DFT results

compound & symmetry & method & result \\
\hline
Ta5Al3C & P63/mcm & r²SCAN & γ (most stable face and termination) 2.27 J m-2; work function Φ for the most stable facet and termination 4.59 eV \\
Sc4Ga2O & I4/mmm & r²SCAN & γ (most stable face and termination) 0.97 J m-2; work function Φ for the most stable facet and termination 3.37 eV \\
La5In3Br & P63/mcm & r2SCAN+rVV10 & γ (most stable face and termination) 0.83 J m-2 \\
permingeatite (Cu3SbSe4) & - & r²SCAN & γ (most stable face and termination) 0.29 J m-2 \\
Mn3Al2B2 & Cmmm & r²SCAN & γ (most stable face and termination) 1.45 J m-2 \\
Sc4NiCd3 & P4/mmm & r²SCAN & γ (most stable face and termination) 1.12 J m-2 \\
Ta5W4 & I4/mmm & r²SCAN & γ (most stable face and termination) 2.62 J m-2; work function Φ for the most stable facet and termination 4.97 eV \\
PtSbS & P213 & r2SCAN+rVV10 & γ (most stable face and termination) 0.55 J m-2 \\
niobium tetratelluride (NbTe4) & P4/ncc & r2SCAN+rVV10 & γ (most stable face and termination) 0.28 J m-2; work function Φ for the most stable facet and termination 4.67 eV \\
Pt6CdZn3 & P21/m & r²SCAN & γ (most stable face and termination) 1.21 J m-2; work function Φ for the most stable facet and termination 4.77 eV \\
Gd2Co2Hg & Cmmm & r²SCAN & γ (most stable face and termination) 0.80 J m-2; work function Φ for the most stable facet and termination 2.88 eV \\
Ta4N5 & I4/m & r²SCAN & γ (most stable face and termination) 1.48 J m-2 \\